{"compound": "La4Si3", "space_group": "I-43d", "method": "Boltzmann equation in the hybrid HSE06", "remark": "without scattering by electrons; metallic, and in good metals electrons carry most of the heat; the lattice part leaves out scattering by electrons, so may be too high", "ratio of maximum to minimum directional lattice thermal conductivity at room temperature from the Boltzmann transport equation with HSE06": 1.00, "HSE06-BTE phonon thermal conductivity at room temperature, minimised over all directions [W/(m·K)]": 3.09, "HSE06-BTE ⟨κl⟩ at room temperature [W/(m·K)]": 3.09}
{"compound": "zircon-type hafnium(IV) silicate", "system": "temperature: 300, mass of: Hf, mass: 91.2", "method": "Boltzmann equation in r²SCAN, with Hf's mass set to 91.2", "Tr(κph)/3 at room temperature from the phonon Boltzmann equation at the r2SCAN level, with one atomic species assigned a different mass [W/(m·K)]": 23.10, "maximum directional κL at room temperature from the r2SCAN phonon Boltzmann transport equation with one element's mass modified [W/(m·K)]": 25.45, "r2SCAN BTE phonon thermal conductivity κph in the direction of poorest heat conduction at room temperature, with one element assigned a different mass [W/(m·K)]": 21.92, "ratio of κph along the most conductive direction to that along the least conductive at room temperature with one element assigned a different mass (Boltzmann transport, r²SCAN meta-GGA)": 1.16, "mean phonon thermal conductivity of the isotopically pure crystal at room temperature from the Boltzmann transport equation in r2SCAN, with the mass of one element altered [W/(m·K)]": 23.23, "average phonon linewidth-to-frequency ratio at room temperature from the r2SCAN Boltzmann transport equation with the mass of one element modified [%]": 0.87}
{"compound": "cubic In3 O12 Sb5", "space_group": "I-43m, No. 217", "method": "DFT (r2SCAN)", "bulk modulus B0 [GPa]": 80}
{"compound": "monoclinic Au1 La2 Rh1", "space_group": "P2_1/m, No. 11", "method": "r²SCAN, for the best-conducting or the mean polarisation", "remark": "above a zero of ε1 at 1.46 eV that is too damped to count", "energy of the lowest-lying plasmon mode for the most conducting or the mean polarization [eV]": 11.15}
{"compound": "tetragonal ordered Mg0.5Hg0.5Se", "space_group": "I-42d, No. 122", "method": "hybrid DFT (HSE06)", "calculated minimum direct energy gap [eV]": 1.66, "calculated fundamental gap including spin–orbit effects [eV]": 1.54}
{"compound": "Sr2ZnIrO6", "space_group": "I4/m", "method": "DFT (r2SCAN)", "volume per atom [Å³ per atom]": 12.4}
{"compound": "SrTa2O6", "space_group": "Pnma", "method": "HSE06, on the structure from r²SCANh, of the electrons alone, at long wavelengths", "HSE06 refractive index": 2.046, "Δn (HSE06)": 0.158}
{"compound": "stannite-type Cu2CdSiTe4", "method": "r²SCAN+rVV10", "maximum zone-center phonon frequency without the nonanalytic correction [1/cm]": 355, "wavenumber of the most intense infrared absorption band [1/cm]": 322, "fraction of the total IR intensity in the strongest line [%]": 39, "integrated intensity of the strongest infrared band [km/mol per formula unit]": 365, "total IR intensity per unit volume [km/mol per Å³]": 4.22}